Relaxed structures from a DFT study of CoCp(CO)2 adsorbed on bare Al(111)

They can include metastable forms and reference structures, such as a clean host or a free molecule. Learned potentials proposed many of the starting structures, and made any amorphous part.

A slab (Al64C7CoH5O2), relaxed in r2SCAN+rVV10 with the first 32 atoms held:
79
Lattice="11.281 0 0 -5.6405 9.7697 0 0 0 28" pbc="T T F"
Al 0 1.628 5
Al 2.82 1.628 5
Al 5.641 1.628 5
Al 8.461 1.628 5
Al -1.41 4.071 5
Al 1.41 4.071 5
Al 4.23 4.071 5
Al 7.051 4.071 5
Al -2.82 6.513 5
Al 0 6.513 5
Al 2.82 6.513 5
Al 5.641 6.513 5
Al -4.23 8.956 5
Al -1.41 8.956 5
Al 1.41 8.956 5
Al 4.23 8.956 5
Al 1.41 0.814 7.303
Al 4.23 0.814 7.303
Al 7.051 0.814 7.303
Al 9.871 0.814 7.303
Al 0 3.257 7.303
Al 2.82 3.257 7.303
Al 5.641 3.257 7.303
Al 8.461 3.257 7.303
Al -1.41 5.699 7.303
Al 1.41 5.699 7.303
Al 4.23 5.699 7.303
Al 7.051 5.699 7.303
Al -2.82 8.141 7.303
Al 0 8.141 7.303
Al 2.82 8.141 7.303
Al 5.641 8.141 7.303
Al -0.006 0.014 9.61
Al 2.818 0.002 9.604
Al 1.394 2.45 9.607
Al 4.24 2.432 9.6
Al 7.021 2.421 9.609
Al 9.869 2.441 9.618
Al 0.002 4.912 9.622
Al 2.801 4.878 9.572
Al 5.628 4.891 9.568
Al 8.462 4.879 9.574
Al 4.221 7.345 9.57
Al 7.037 7.346 9.568
Al 2.799 9.76 9.618
Al 5.628 0.034 9.748
Al -1.391 7.353 9.677
Al 1.382 7.352 9.677
Al 4.226 4.079 11.841
Al 7.032 4.078 11.846
Al -2.882 6.484 11.817
Al 2.867 6.483 11.829
Al -0.003 1.635 11.929
Al 2.81 1.633 11.883
Al 8.465 1.621 11.911
Al -1.42 4.081 11.93
Al 1.406 4.079 11.934
Al 5.634 6.518 11.87
Al -4.247 8.949 11.915
Al 4.241 8.947 11.924
Al -0.013 6.497 12.11
Al -1.46 8.95 12.083
Al 1.456 8.959 12.099
Al 5.645 1.65 12.267
Co -0.004 8.132 13.894
C 5.567 1.653 14.357
H 4.924 2.524 14.51
C 1.446 7.421 14.535
C -1.35 7.265 14.586
H 7.604 2.542 14.763
C 5.016 0.382 14.872
C 6.918 1.717 14.919
H 3.953 0.222 14.985
O 2.369 6.924 15.023
O -2.205 6.67 15.085
C 7.185 0.59 15.633
C 0.362 9.527 15.655
H 8.12 0.344 16.118
H 0.172 8.781 16.413

A slab (Al64C7CoH5O2), relaxed in r2SCAN+rVV10 with the first 32 atoms held:
79
Lattice="11.281 0 0 -5.6405 9.7697 0 0 0 28" pbc="T T F"
Al 0 1.628 5
Al 2.82 1.628 5
Al 5.641 1.628 5
Al 8.461 1.628 5
Al -1.41 4.071 5
Al 1.41 4.071 5
Al 4.23 4.071 5
Al 7.051 4.071 5
Al -2.82 6.513 5
Al 0 6.513 5
Al 2.82 6.513 5
Al 5.641 6.513 5
Al -4.23 8.956 5
Al -1.41 8.956 5
Al 1.41 8.956 5
Al 4.23 8.956 5
Al 1.41 0.814 7.303
Al 4.23 0.814 7.303
Al 7.051 0.814 7.303
Al 9.871 0.814 7.303
Al 0 3.257 7.303
Al 2.82 3.257 7.303
Al 5.641 3.257 7.303
Al 8.461 3.257 7.303
Al -1.41 5.699 7.303
Al 1.41 5.699 7.303
Al 4.23 5.699 7.303
Al 7.051 5.699 7.303
Al -2.82 8.141 7.303
Al 0 8.141 7.303
Al 2.82 8.141 7.303
Al 5.641 8.141 7.303
Al 2.81 0.009 9.619
Al 5.63 0.006 9.625
Al 8.443 0.01 9.623
Al 11.267 0.013 9.612
Al 4.219 2.447 9.612
Al 7.041 2.447 9.623
Al 1.394 2.452 9.623
Al 9.856 2.451 9.628
Al -0.014 4.893 9.627
Al 2.801 4.894 9.615
Al 5.629 4.895 9.611
Al 8.453 4.889 9.614
Al -1.417 7.335 9.616
Al 1.395 7.337 9.628
Al 4.216 7.334 9.613
Al 7.036 7.333 9.61
Al 2.801 1.639 11.945
Al 5.623 1.639 11.947
Al 4.21 4.08 11.918
Al 7.033 4.082 11.936
Al -2.834 6.524 11.921
Al 2.8 6.524 11.945
Al -4.246 8.967 11.927
Al -1.427 8.966 11.948
Al 4.21 8.97 11.916
Al -0.02 1.642 11.953
Al 8.443 1.639 11.967
Al -1.428 4.081 11.96
Al 1.39 4.082 11.957
Al -0.018 6.524 11.962
Al 5.621 6.529 11.966
Al 1.391 8.967 11.961
H 3.18 8.278 14.924
H 5.53 9.581 14.877
O 4.545 4.274 15.273
O -3.059 6.278 15.277
C 4.925 5.338 15.494
C 7.121 6.533 15.497
C 3.924 8.287 15.706
C 5.153 8.967 15.682
Co 5.494 6.907 15.897
C 3.848 7.565 16.949
C 5.843 8.667 16.907
H 3.031 6.927 17.249
H -4.455 9.025 17.171
C 5.017 7.834 17.708
H 5.252 7.444 18.684

A slab (Al64C7CoH5O2), relaxed in rev-vdW-DF2 with the first 32 atoms held:
79
Lattice="11.4311 0 0 -5.7155 9.8996 0 0 0 28.3724" pbc="T T F"
Al 0 1.65 5.066
Al 2.857 1.65 5.066
Al 5.716 1.65 5.066
Al 8.573 1.65 5.066
Al -1.429 4.125 5.066
Al 1.429 4.125 5.066
Al 4.286 4.125 5.066
Al 7.145 4.125 5.066
Al -2.857 6.6 5.066
Al 0 6.6 5.066
Al 2.857 6.6 5.066
Al 5.716 6.6 5.066
Al -4.286 9.075 5.066
Al -1.429 9.075 5.066
Al 1.429 9.075 5.066
Al 4.286 9.075 5.066
Al 1.429 0.825 7.4
Al 4.286 0.825 7.4
Al 7.145 0.825 7.4
Al 10.002 0.825 7.4
Al 0 3.3 7.4
Al 2.858 3.3 7.4
Al 5.716 3.3 7.4
Al 8.573 3.3 7.4
Al -1.429 5.775 7.4
Al 1.429 5.775 7.4
Al 4.286 5.775 7.4
Al 7.145 5.775 7.4
Al -2.857 8.249 7.4
Al 0 8.249 7.4
Al 2.858 8.249 7.4
Al 5.716 8.249 7.4
Al 0.003 0.009 9.741
Al 7.127 2.443 9.731
Al 1.417 2.477 9.736
Al 4.309 2.456 9.707
Al -2.84 4.936 9.702
Al 2.848 4.931 9.692
Al 5.717 4.947 9.689
Al -4.286 7.435 9.691
Al 4.291 7.437 9.688
Al -2.852 9.894 9.722
Al -1.418 2.466 9.759
Al 0.015 4.972 9.752
Al -1.39 7.453 9.818
Al 1.412 7.45 9.816
Al 2.848 9.884 9.751
Al 5.714 0.036 9.909
Al 2.887 1.631 12.027
Al 4.316 4.102 11.983
Al 7.149 4.106 12.006
Al -2.897 6.55 11.975
Al 2.936 6.546 11.973
Al 5.737 6.58 12.015
Al 0.025 1.64 12.109
Al 8.605 1.627 12.095
Al -1.413 4.118 12.118
Al 1.452 4.113 12.107
Al -4.27 9.049 12.073
Al 4.329 9.046 12.097
Al 0.019 6.548 12.287
Al -1.458 9.049 12.276
Al 1.528 9.07 12.298
Al 5.756 1.647 12.434
Co 0.035 8.208 14.058
C 5.653 1.633 14.532
H 5.002 2.51 14.672
C 1.503 7.497 14.697
C -1.318 7.333 14.761
H 7.696 2.534 14.939
C 5.105 0.357 15.041
C 7.009 1.7 15.092
H 4.035 0.189 15.154
O 2.433 6.998 15.189
O -2.173 6.73 15.271
C 7.281 0.565 15.806
C 0.382 9.627 15.826
H 8.225 0.319 16.291
H 0.189 8.877 16.59

A slab (Al64C7CoH5O2), relaxed in vdW-DF2 with the first 32 atoms held:
79
Lattice="11.5698 0 0 -5.7849 10.0198 0 0 0 28.7168" pbc="T T F"
Al 0 1.67 5.128
Al 2.892 1.67 5.128
Al 5.785 1.67 5.128
Al 8.678 1.67 5.128
Al -1.446 4.175 5.128
Al 1.446 4.175 5.128
Al 4.338 4.175 5.128
Al 7.231 4.175 5.128
Al -2.892 6.68 5.128
Al 0 6.68 5.128
Al 2.892 6.68 5.128
Al 5.785 6.68 5.128
Al -4.338 9.185 5.128
Al -1.446 9.185 5.128
Al 1.446 9.185 5.128
Al 4.338 9.185 5.128
Al 1.446 0.835 7.49
Al 4.338 0.835 7.49
Al 7.231 0.835 7.49
Al 10.124 0.835 7.49
Al 0 3.34 7.49
Al 2.892 3.34 7.49
Al 5.785 3.34 7.49
Al 8.678 3.34 7.49
Al -1.446 5.845 7.49
Al 1.446 5.845 7.49
Al 4.338 5.845 7.49
Al 7.231 5.845 7.49
Al -2.892 8.349 7.49
Al 0 8.349 7.49
Al 2.892 8.349 7.49
Al 5.785 8.349 7.49
Al 2.888 0.005 9.844
Al 11.567 -0.001 9.842
Al 4.359 2.481 9.848
Al -2.871 4.976 9.833
Al 0.018 4.99 9.846
Al 2.876 4.977 9.813
Al 5.782 5.006 9.814
Al -4.324 7.513 9.808
Al 4.341 7.522 9.782
Al 2.886 9.998 9.84
Al 1.432 2.486 9.864
Al 7.194 2.457 9.861
Al 10.134 2.47 9.875
Al -1.41 7.516 9.937
Al 1.435 7.526 9.918
Al 5.784 0.038 9.988
Al -2.936 6.618 12.141
Al 2.982 6.627 12.105
Al 2.897 1.694 12.21
Al 8.697 1.68 12.239
Al 4.384 4.122 12.183
Al 7.221 4.107 12.175
Al 5.825 6.647 12.153
Al -4.327 9.128 12.225
Al 4.396 9.131 12.213
Al 0.013 1.645 12.268
Al -1.411 4.201 12.265
Al 1.422 4.218 12.251
Al 0.022 6.677 12.445
Al -1.506 9.256 12.38
Al 1.552 9.259 12.383
Co 0.024 8.462 14.184
H 6.078 3.464 15.07
C -1.397 7.826 15.07
C 1.453 7.848 15.068
Al 5.804 0.504 15.191
O -2.289 7.408 15.693
O 2.353 7.432 15.679
C 5.93 2.69 15.806
H 3.699 2.508 15.905
C 4.668 2.185 16.253
H 8.02 2.139 16.389
C 6.959 1.99 16.511
C 4.921 1.181 17.236
C 6.332 1.062 17.395
H 4.175 0.591 17.743
H 6.84 0.364 18.041
